Calculated properties

Within HSE06+D3, Cd1 S2 Zn1 (R3m) is found to have a strongest Raman line above 50 cm⁻¹ in HSE06 of 53 cm⁻¹, a scattering efficiency of the strongest Raman line above 50 cm⁻¹ in HSE06 of 54.1 10⁻⁹ per cm and steradian, a scattering efficiency of all the Raman lines above 50 cm⁻¹, longitudinal ones aside, in HSE06 of 154.7 10⁻⁹ per cm and steradian, a share of the strongest Raman line in the spectrum's area, in HSE06 of 35 % and a highest vibration at Γ, without the longitudinal shift, in HSE06 of 340 cm⁻¹. Within HSE06 hybrid DFT, In5 O18 Rh1 V2 Zn4 (C2/m) is found to have a strongest Raman line above 50 cm⁻¹ in HSE06 of 869 cm⁻¹, a scattering efficiency of the strongest Raman line above 50 cm⁻¹ in HSE06 of 342.9 10⁻⁹ per cm and steradian, a scattering efficiency of all the Raman lines above 50 cm⁻¹, longitudinal ones aside, in HSE06 of 957.8 10⁻⁹ per cm and steradian, a share of the strongest Raman line in the spectrum's area, in HSE06 of 36 % and a highest vibration at Γ, without the longitudinal shift, in HSE06 of 869 cm⁻¹. Within HSE06 hybrid DFT, Br3 K1 Mg1 (R-3) is found to have a strongest Raman line above 50 cm⁻¹ in HSE06 of 148 cm⁻¹, a scattering efficiency of the strongest Raman line above 50 cm⁻¹ in HSE06 of 20.8 10⁻⁹ per cm and steradian, a scattering efficiency of all the Raman lines above 50 cm⁻¹, longitudinal ones aside, in HSE06 of 41.6 10⁻⁹ per cm and steradian, a share of the strongest Raman line in the spectrum's area, in HSE06 of 50 % and a highest vibration at Γ, without the longitudinal shift, in HSE06 of 262 cm⁻¹. delafossite CuCoO2 (R-3m) was studied in HSE06 hybrid DFT (remark: with a line 95% as strong at 735 cm⁻¹), where its strongest Raman line above 50 cm⁻¹ in HSE06 equals 528 cm⁻¹. Bi6 Br4 O6 Te1 (I4/mmm) was studied in HSE06+D3 (remark: relaxed again to a c axis 11% shorter than its try's, with a line 92% as strong at 131 cm⁻¹), where its strongest Raman line above 50 cm⁻¹ in HSE06 equals 69 cm⁻¹. Within HSE06 hybrid DFT, B1 Ba1 F1 O3 Zn1 (P-6) (remark: with a line 70% as strong at 389 cm⁻¹) is found to have a strongest Raman line above 50 cm⁻¹ in HSE06 of 204 cm⁻¹. Within HSE06+D3, InSbS3 (P21/m) (remark: with a line 98% as strong at 69 cm⁻¹) is found to have a strongest Raman line above 50 cm⁻¹ in HSE06 of 279 cm⁻¹. As3 Hg2 P1 (P2_1) was studied in HSE06 hybrid DFT (remark: with a line 77% as strong at 55 cm⁻¹), where its strongest Raman line above 50 cm⁻¹ in HSE06 equals 79 cm⁻¹. Within HSE06 hybrid DFT, Ca1 F3 La1 O4 W1 (Cc) (remark: relaxed again to a c axis 9% longer than its try's) is found to have a strongest Raman line above 50 cm⁻¹ in HSE06 of 974 cm⁻¹, a scattering efficiency of the strongest Raman line above 50 cm⁻¹ in HSE06 of 71.0 10⁻⁹ per cm and steradian, a scattering efficiency of all the Raman lines above 50 cm⁻¹, longitudinal ones aside, in HSE06 of 340.4 10⁻⁹ per cm and steradian, a share of the strongest Raman line in the spectrum's area, in HSE06 of 21 % and a highest vibration at Γ, without the longitudinal shift, in HSE06 of 974 cm⁻¹.